henmilite (Ca2Cu[B(OH)4]2(OH)4): theory against experiment

### Density
| source | value | notes |
|---|---|---|
| expt. | 2.52 g/cm³ | henmilite, calculated from X-ray cell |
| expt. | 2.53 g/cm³ | henmilite |
| expt. | 2.523 g/cm³ | henmilite, X-ray density, X-ray diffraction |
| DFT-r2SCAN | 2.52 g/cm³ | calculated |
| r²SCAN+rVV10 | 2.59 g/cm³ | calculated |
| r²SCAN+U | 2.53 g/cm³ | calculated |